Simulation summary

[LDA] 2H-AsGa(10-10), film 7.0 angstroms in thickness: ionization potential = 5.15 eV; vs experimental value: AsGa (phase not stated): ionisation energy = 5.47 eV (photothreshold)